Calculated properties

According to hybrid DFT (HSE06), ordered Ti2Ge0.5Si0.5C (space group P-6m2) has a density of electronic states g(E) within roughly 0.2 eV on either side of the Fermi level of 0.283 states/eV per atom.
At the DFT (r2SCAN) level, RbMg4Sb3 (rubidium magnesium antimonide) (space group P4/mmm) (pressurized to 2 GPa) shows an average volume per atom of 29.2 Å³ per atom.
According to DFT (r2SCAN), ZnSnSb2 (space group I-42d) (+0.75% biaxial strain in the (110) plane) has a lattice parameter along the a axis of 6.322 Å, a c of 12.76 Å, a density of 5.569 g/cc, an avg. NN distance r_NN of 2.698 Å, a distance from tin to the closest atom in its first coordination shell of 2.839 Å and a longest center-to-vertex distance in the Sn coordination polyhedron of 2.847 Å. In experiments on unstrained ZnSnSb2 (chalcopyrite, I-42d), a = 6.273, c = 12.546 Å (298 K) and the density is 5.752 g/cm³ (X-ray).
At the MACE-MPA-0 (machine-learned potential) level, AuCd-type MoPt shows an average volume per atom of 15.2 Å³ per atom.